First-principles data

| Formula | System | Theory | Remark | Result |
|---|---|---|---|---|
| clean TiN(100) surface | reaction Mo(CO)6 → Mo(CO)5* + CO* at a full inhibitor layer of bis(dimethylamino)dimethylsilane (bound by SiMe2(NMe2)2 → SiC4H12N* + C2H6N*; 1.1 per nm²), 1.78 nm² cell | r2SCAN+rVV10 | not checked against measurements | reaction energy from the separated reactants to the adsorbed products -0.40 eV |
| amorphous SiO2 with 4.1 OH per nm² | reaction RuCpEt(CO)2 → Ru(C5H5)Et(CO)* + CO (RuCpEt(CO)2 = dicarbonyl(cyclopentadienyl)(ethyl)ruthenium) at a full inhibitor layer of acetic acid (bound by AcOH + OH* → C2H3O2* + H2O; 3.4 per nm²), less one molecule per cell,, 1.45 nm² cell | rev-vdW-DF2//r2SCAN+rVV10 | not checked against measurements; an unconfirmed saddle; one patch of a glass that a learned potential made; the slab has a lower form | ETS relative to the separated reactants 1.70 eV; activation energy Ea referenced to the adsorbed state 2.32 eV; transition-state energy difference between the inhibited and uninhibited surfaces (inhibited − uninhibited, each at its best site) 0.29 eV |
| a-HfO2 with an OH site density of 6.7 sites/nm² | reaction O-H* + HfCl4 → O-HfCl3* + HCl at a full inhibitor layer of dichlorodimethylsilane (bound by SiMe2Cl2 + H* → SiC2H6Cl* + HCl; 3.3 per nm²), 1.19 nm² cell, gas at 10 Pa | transition-state theory on r2SCAN+rVV10 | not checked against measurements; one patch of a glass that a learned potential made; with estimated vibrations | Arrhenius activation energy at 250 °C, relative to the adsorbed state 2.00 eV; log10 A (s⁻¹), reaction from the adsorbed state, 250 °C 13.1; log10(k/s⁻¹) from the adsorbed state at 250 °C -6.2; log10 of the reverse rate constant in s⁻¹ at 250 °C -0.6; −kB d ln k_des/d(1/T) of the gaseous product at 250 °C 0.17 eV; log10 of the product desorption prefactor in s⁻¹ (250 °C) 14.2 |
| bare Cu(111) | reaction Rh(acac)3 → Rh(acac)2* + acac* (Rh(acac)3 = tris(acetylacetonato)rhodium), 1.48 nm² cell | RPBE//r2SCAN+rVV10 | r2SCAN+rVV10 missed its lab check on barriers; a lower, reacted state exists | activation energy Ea referenced to the adsorbed state 1.83 eV |
| clean (110) surface of tungsten | reaction Ta(NtBu)(NMe2)3 → C10H26N4Ta* + H* (by C-H scission; Ta(NtBu)(NMe2)3 = (tert-butylimido)tris(dimethylamido)tantalum) at a full inhibitor layer of butanethiol (bound by BuSH → C4H9S* + ½ H2; 6.1 per nm²), less one molecule per cell,, 1.48 nm² cell, gas at 10 Pa | transition-state theory on optB88-vdW//r2SCAN+rVV10 | not checked against measurements; from a constrained structure, not a true saddle; the final products' energy is unknown; the reference layer relaxed to a lower form; with estimated vibrations | log10 of the net rate per site in s⁻¹ at 150 °C, for this reaction in the absence of competing ones -31.1; log10 of the net rate per site in s⁻¹ at 250 °C, for this reaction in the absence of competing ones -26.5; log10 of the net rate per site in s⁻¹ at 350 °C, for this reaction in the absence of competing ones -23.3 |
| clean (110) surface of molybdenum | reaction MoO2Cl2 → MoO2Cl* + Cl* at a full inhibitor layer of benzoic acid (bound by PhCOOH → C7H5O2* + ½ H2; 2.0 per nm²), less one molecule per cell,, 1.54 nm² cell, gas at 10 Pa | transition-state theory on rev-vdW-DF2//r2SCAN+rVV10 | not checked against measurements; the product can fall back, so it assumes a further step that takes 1 s; with estimated vibrations | log10 of the net rate per site in s⁻¹ at 250 °C, for this reaction in the absence of competing ones 0.2; log10 of the net rate per site in s⁻¹ at 400 °C, for this reaction in the absence of competing ones 0.2; log10 of the net rate per site in s⁻¹ at 550 °C, for this reaction in the absence of competing ones 0.2 |
| clean (0001) surface of ruthenium | reaction Ru(EtCp)2 → C14H17Ru* + H* (by C-H scission; Ru(EtCp)2 = bis(ethylcyclopentadienyl)ruthenium) at a full inhibitor layer of benzenethiol (bound by PhSH → C6H5S* + ½ H2; 1.9 per nm²), less one molecule per cell,, 1.57 nm² cell, gas at 10 Pa | transition-state theory on optB88-vdW//r2SCAN+rVV10 | not checked against measurements; an unconfirmed saddle; assumes that the H is carried off; the inhibitors move aside, over an unknown barrier; with estimated vibrations | log10 of the net rate per site in s⁻¹ at 150 °C, for this reaction in the absence of competing ones 4.0; log10 of the net rate per site in s⁻¹ at 250 °C, for this reaction in the absence of competing ones 4.1; log10 of the net rate per site in s⁻¹ at 350 °C, for this reaction in the absence of competing ones 4.1 |
| clean (111) surface of platinum | reaction [C5H4N]* + Ru(tmm)(CO)3 → [C5H4N]Ru(tmm)(CO)2* + CO (Ru(tmm)(CO)3 = tricarbonyl(trimethylenemethane)ruthenium) at a full inhibitor layer of pyridine (bound by pyridine → C5H4N* + ½ H2; 4.2 per nm²), 1.67 nm² cell, gas at 10 Pa | transition-state theory on optB88-vdW//r2SCAN+rVV10 | not checked against measurements; a structure isn't fully relaxed; from a constrained structure, not a true saddle; other bonds change too; the top may be a constrained point on the way into the layer; with estimated vibrations | log10(k/s⁻¹) from the adsorbed state at 250 °C -17.1 |
| Si(100)-(2×1) surface with one NH2 and one H per dimer and all NH2 groups aligned on one side of the row | reaction N-H* + HfCl4 → N-HfCl3* + HCl, 1.18 nm² cell, gas at 10 Pa | transition-state theory on ωB97M-V//r2SCAN+rVV10 | r2SCAN+rVV10 missed its lab check on sticking probabilities; the adsorbed by-product has given its proton to another atom; with estimated vibrations | log10 of the net rate per site in s⁻¹ at 150 °C, for this reaction in the absence of competing ones -10.5; log10 of the net rate per site in s⁻¹ at 250 °C, for this reaction in the absence of competing ones -5.4; log10 of the net rate per site in s⁻¹ at 350 °C, for this reaction in the absence of competing ones -2.0; log10 of the net rate per site in s⁻¹ at 450 °C, for this reaction in the absence of competing ones -0.4 |
| bare NiSi(010), in the setting Pnma, whose b is the shortest axis | reaction C5H14NSi* → CH2* + C4H12NSi* at a full inhibitor layer of (dimethylamino)trimethylsilane (bound by SiMe3(NMe2) → SiC5H14N* + ½ H2; 0.9 per nm²), 1.13 nm² cell | optB88-vdW//r2SCAN+rVV10 | r2SCAN+rVV10 missed its lab check on layers' densities and losses; the slab has a lower form | energy barrier to reaction 1.87 eV |